- Cs2NbAt2Br4 [I4/mmm]: r²SCAN+rVV10 net magnetization 0.1 μB per atom
- Ba6RhO2 [C2/m]: r²SCAN+rVV10 net magnetization 0.0 μB per atom
- Cs2Hg2NpSe5 [P2/c]: r²SCAN+rVV10 net magnetization 0.0 μB per atom
- Co2MnO6 [C2/m]: r²SCAN+U+rVV10 net magnetization 0.3 μB per atom
- Sr4IrCl3 [P2/c]: r²SCAN+rVV10 net magnetization 0.0 μB per atom
- KRuBr5 [P-1]: r²SCAN+rVV10 net magnetization 0.0 μB per atom
- Zr4CS [C2/m]: r2SCAN meta-GGA net magnetization 0.0 μB per atom
- Ba4AuBiI2 [P2/m]: r²SCAN+rVV10 net magnetization 0.0 μB per atom